First-principles data

| compound | symmetry | functional | result |
|---|---|---|---|
| V$_4$W$_4$Mo | I4/mmm | r2SCAN meta-GGA | V 3d electron count per atom (filled states) 3.9; vanadium 3d band centre (filled states only, Fermi level at zero) -1.37 eV; W 5d electron count per atom (filled states) 5.0; tungsten 5d band centre (filled states only, Fermi level at zero) -2.49 eV; Mo 4d electron count per atom (filled states) 5.3; molybdenum 4d band centre (filled states only, Fermi level at zero) -2.80 eV |
| Ba$_2$Au$_5$Ga$_5$ | Amm2 | r2SCAN meta-GGA | Ga 4p electron count per atom (filled states) 2.5; gallium 4p band centre (filled states only, Fermi level at zero) -3.68 eV |
| Mg$_2$ZnF$_6$ | P-3m1 | r2SCAN meta-GGA | Zn 3d electron count per atom (filled states) 10; Zn 3d-band center vs. VBM (occupied states) -2.49 eV; F 2p electron count per atom (filled states) 5.8; F 2p-band center vs. VBM (occupied states) -2.16 eV |
| C$_{11}$H$_{11}$N$_5$O$_7$ | P-1 | r2SCAN+rVV10 | N 2p electron count per atom (filled states) 2.3; N 2p-band center vs. VBM (occupied states) -7.09 eV |